First-principles data

1. monoclinic ordered Hf₀.₅Ti₂.₅N₂ (C2/m): r²SCAN crystallographic density D_x 6.68 g/cc, energy relative to competing phases 78 meV/atom, atomization energy per atom 6.49 eV atom⁻¹, N(E_F) 0.51 per eV per atom
2. hexagonal Ca₃Si₄ (123̄1) (P6₃/m): r²SCAN (remark: may be polar) surface energy per unit area 1.02 J m⁻²
3. rhombohedral BiInO₂ (011̄8) (R3̄m): r²SCAN+rVV10 surface energy per unit area 0.98 J m⁻²
4. rock-salt ThN: r²SCAN magnetic moment 0.00 μ_B/atom
5. Y3C2 (C2/m), (131) surface: r²SCAN work function φ 3.08 eV
6. Gd2Cu(SO4)2(TeO3)2 (P-1): r²SCAN+U (remark: the magnetic order is undecided) magnetic moment 0.71 μ_B/atom
7. triclinic Rb₂LiNbS₄ (P1̄): r²SCAN+rVV10 crystallographic density D_x 2.98 g/cc, energy relative to competing phases -5 meV/atom, atomization energy per atom 4.23 eV atom⁻¹
8. rhombohedral Ca₃NbO₆ (R3̄): r²SCAN (remark: the magnetic order is undecided) largest atom-resolved magnetic moment 0.18 μB, saturation magnetisation μ_0M_s 0.08 T, magnitude of the spin polarization at the Fermi level 100 %, energy of the lowest non-ferromagnetic order relative to the ferromagnetic state 3 meV per magnetic atom
9. tetragonal K₂Na₄Be₂O₅ (P4₂/mnm): diffusion Monte Carlo on cohesion (with LDA's fixed nodes) E_coh (DMC) 4.03 eV atom⁻¹
10. cubic TiCo₇ (Fm3̄m): GGA-PBEsol crystallographic density D_x 8.86 g/cc, energy relative to competing phases 59 meV/atom, N(E_F) 1.28 per eV per atom
11. orthorhombic Ti₂PdCu₂ (Immm): r²SCAN crystallographic density D_x 7.74 g/cc, energy relative to competing phases 76 meV/atom, atomization energy per atom 4.51 eV atom⁻¹, N(E_F) 0.63 per eV per atom
12. orthorhombic Zr₂Al₃ (Fdd2): r²SCAN computed E_gap 0.00 eV
13. MgGa2Se4 (I-4): AFQMC on cohesion (against r²SCAN) cohesive energy correction ΔE_coh from AFQMC 0.07 eV atom⁻¹
14. YIn3S6 (R3): r²SCAN bulk modulus B_0 80 GPa
15. monoclinic Pd₇Se₂ (P2₁/c): r²SCAN crystallographic density D_x 10.54 g/cc, energy relative to competing phases 17 meV/atom, atomization energy per atom 3.92 eV atom⁻¹, N(E_F) 0.47 per eV per atom
16. orthorhombic MnGa₂F₆ (Pnma): r²SCAN+U magnetic moment 0.00 μ_B/atom